{"formula": "Fe2Al3Ga", "sg": "C2", "case": "lattice parameters set to Ru2Al3Ga values", "xc": "PET-OMat-S (machine-learned potential)", "bulk modulus [GPa]": 71}